Computed values

The reaction PH3(g) → PH2* + H* (dissociative adsorption; PH2 goes to the Si atom and H to the Ge atom) at the two atoms of one dimer (bare Ge and bare Si) on adsorbate-free Ge(001)-(2×1) (2.56 nm² surface cell) was studied in r2SCAN+rVV10, where its ΔZPE‡ (transition state minus adsorbed state) equals -0.11 eV, its ZPE contribution to the saddle-point energy relative to the separated reactants equals -0.01 eV, its change in zero-point energy on adsorption, before reaction equals 0.10 eV and its ZPE(product) − ZPE(separated reactants) equals 0.05 eV.

Within r2SCAN+rVV10, the etch step (*N)2SiF2 + H2S(g) → (*N)SiF2(SH) + *NH (H2S breaking the Si-N back bond; once the site has reacted with 1 HF; the site also has a dative bond to *NH2) on (0001) face of beta-Si3N4 carrying 6.0 NH2 and 6.0 NH groups per square nanometer (1.50 nm² surface cell) is found to have a ΔZPE‡ (relative to the adsorbed state) of -0.04 eV, a vibrational zero-point correction to the saddle-point energy relative to the infinitely separated reactants of 0.01 eV, a change in zero-point energy upon adsorption, before reaction of 0.05 eV and a ZPE correction to ΔE_rxn (product relative to separated reactants) of 0.14 eV.

Within r2SCAN+rVV10, the reaction O-H* + Si(OEt)4 → O-Si(OEt)3* + EtOH (first ligand exchange) on hydroxyl-terminated α-Al2O3(0001), 15.3 bridging OH per nm² (1.37 nm² surface cell) (remark: the saddle covers only part of the step) is found to have a ΔZPE‡ (transition state minus adsorbed state) of -0.03 eV and a ZPE contribution to the saddle-point energy relative to the separated reactants of -0.04 eV.

The reaction Br* + H* → HBr(g) (recombinative desorption) at two bonded surface atoms (Ge-Br and Sn-H) on Ge(110) with H termination away from the reaction site (1.36 nm² surface cell) was studied in r2SCAN+rVV10, where its change in activation barrier due to zero-point energy equals -0.08 eV and its change in the reaction energy on including ZPE, with the products fully separated equals -0.05 eV.

The etch step (*O)2Si(OH)2 + HF(g) + H2O(g) → (*O)2SiF(OH) + H2O(g) + H2O(g) (HF replacing OH, with H2O as the proton's relay) on amorphous SiO2 (4.1 OH/nm²) (Si site with initial Si–O bond lengths of 1.60, 1.63, 1.64 and 1.64 Å, cell area 1.45 nm²) was studied in r2SCAN+rVV10 (remark: one patch of a glass that a learned potential made; one site of one small amorphous model; the surface is metastable, as it has a lower form), where its zero-point energy correction to the activation barrier, relative to the adsorbed state equals 0.01 eV, its change in zero-point energy from the separated reactants to the transition state equals 0.18 eV, its zero-point-energy correction to the reactant co-adsorption energy before reaction equals 0.17 eV and its difference in zero-point vibrational energy between the separated products and the separated reactants equals 0.00 eV.

The etch step PF3(g) → F (on 1 Ti) + PF2 (on 1 O and 1 Ti) (PF3 breaking its P-F bond) on TiO2 (rutile, P4₂/mnm, clean (110) surface) (1.15 nm² surface cell) was studied in r2SCAN+rVV10 (remark: sensitive to the slab's thickness), where its zero-point energy correction to the activation barrier, relative to the adsorbed state equals -0.03 eV, its change in zero-point energy from the separated reactants to the transition state equals -0.01 eV, its ZPVE correction to the adsorption energy before reaction equals 0.02 eV and its ZPVE correction to ΔE_rxn (product relative to separated reactants) equals 0.03 eV.

Within r2SCAN+rVV10, the reaction MoCl5 → MoCl4* + Cl* (dissociative adsorption) on bare Cu(110) (1.08 nm² cell) is found to have a ΔZPE‡ (transition state minus adsorbed state) of -0.02 eV, a ZPE contribution to the saddle-point energy relative to the separated reactants of 0.00 eV, a change in zero-point energy on adsorption, before reaction of 0.02 eV and a ZPE(product) − ZPE(separated reactants) of 0.00 eV.

The etch step (*Si)SiCl3 + Cl(g) → *Si• + SiCl4(g) (Cl• breaking the last Si-Si back bond) on Si(111) covered by 1 ML H (one per top Si atom) (1.15 nm² surface cell) was studied in r2SCAN+rVV10 (remark: the saddle covers only part of the step; the saddle may be that of another motion), where its zero-point energy correction to the activation barrier, relative to the adsorbed state equals 0.00 eV.